trigonal LiPtTe$_{2}$ (P$\bar{3}$m1, No. 164) | r2SCAN+rVV10 | net magnetic moment 0.00 μB/atom
tetragonal PtTi$_{3}$O$_{8}$ (P$\bar{4}$2$_{1}$m, No. 113) | r2SCAN+U | net magnetic moment 0.00 μB/atom
CsBa2Bi2O7 (I4/mmm) | PBEsol | net magnetic moment 0.00 μB/atom
trigonal Mg$_{2}$MnF$_{6}$ (P$\bar{3}$1m, No. 162) | r2SCAN+U (remark: the magnetic order is undecided) | net magnetic moment 0.00 μB/atom
tetragonal YScAl$_{6}$ (P4/mmm, No. 123) | r²SCAN | net magnetic moment 0.00 μB/atom
orthorhombic rhodium phosphate (RhPO$_{4}$) (Imma, No. 74) | r²SCAN | net magnetic moment 0.00 μB/atom
orthorhombic YBiO$_{3}$ (Pnma, No. 62) | HSE06+D3 | net magnetic moment 0.00 μB/atom
NiGeSe (P213) | r²SCAN | net magnetic moment 0.00 μB/atom
rhombohedral CoBO$_{3}$ (R$\bar{3}$c, No. 167) | r2SCAN+U+rVV10 | net magnetic moment 0.00 μB/atom
trigonal PtAu$_{4}$H (P$\bar{3}$m1, No. 164) | r2SCAN+D4 | net magnetic moment 0.00 μB/atom
ZrMnCo2As2 (I-42d) | r²SCAN | net magnetic moment 0.50 μB/atom
CsNi2Ge2 (I4/mmm) | r²SCAN | net magnetic moment 0.00 μB/atom
monoclinic Cs$_{2}$Hg$_{2}$CdGeTe$_{6}$ (C2/c, No. 15) | r2SCAN+rVV10 | net magnetic moment 0.00 μB/atom
Mn6Sc2S9 (P-31m) | r²SCAN | net magnetic moment 0.00 μB/atom
orthorhombic aluminum nitride (AlN) (Pmn2$_{1}$, No. 31) | r²SCAN | net magnetic moment 0.00 μB/atom
monoclinic Li$_{2}$GaGeO$_{3}$N (P2$_{1}$, No. 4) | HSE06 | net magnetic moment 0.00 μB/atom
rhombohedral Be$_{2}$WSiN$_{4}$ (R3m, No. 160) | r²SCAN | net magnetic moment 0.00 μB/atom
orthorhombic Sc$_{3}$ReOs$_{2}$Ge$_{2}$B (Amm2, No. 38) | r²SCAN | net magnetic moment 0.00 μB/atom
Ba2HfNbO6 (Fm-3m) | r²SCAN (remark: the magnetic order is undecided) | net magnetic moment 0.00 μB/atom
rhombohedral molybdenum(III) oxide (Mo$_{2}$O$_{3}$) (R$\bar{3}$c, No. 167) | HSE06 | net magnetic moment 0.00 μB/atom
tetragonal YTaRu$_{4}$Sn$_{2}$ (I4$_{1}$/amd, No. 141) | r²SCAN | net magnetic moment 0.00 μB/atom
V2W3Si3C (P63/mcm) | r²SCAN | net magnetic moment 0.00 μB/atom
monoclinic InGa$_{2}$N$_{3}$ (Cc, No. 9) | r2SCANh | net magnetic moment 0.00 μB/atom
hexagonal strontium telluride (SrTe) (P6$_{3}$/mmc, No. 194) | r²SCAN | net magnetic moment 0.00 μB/atom
Pu2Te5 (Cmcm) | r2SCAN+D4 (remark: the magnetic order is undecided) | net magnetic moment 1.42 μB/atom
rock-salt zirconium carbide (Fm$\bar{3}$m, No. 225) | r²SCAN | net magnetic moment 0.00 μB/atom
orthorhombic K$_{2}$Ba$_{5}$Sb$_{3}$As (Cmcm, No. 63) | r²SCAN | net magnetic moment 0.00 μB/atom
tetragonal ThSn$_{2}$N (P4/nmm, No. 129) | r2SCAN+rVV10 | net magnetic moment 0.00 μB/atom
AuMn<sub>3</sub>TlTe<sub>4</sub> (Ima2, #46) | r2SCAN+rVV10 | net magnetic moment 0.00 μB/atom
tetragonal Mg$_{3}$Ta$_{3}$Pd$_{4}$ (P4/mmm, No. 123) | PBEsol | net magnetic moment 0.00 μB/atom
rhombohedral ZnPd$_{3}$O$_{7}$ (R$\bar{3}$, No. 148) | PBE0 | net magnetic moment 0.00 μB/atom
orthorhombic BiMnPtO$_{5}$ (Pbam, No. 55) | r²SCAN | net magnetic moment 0.00 μB/atom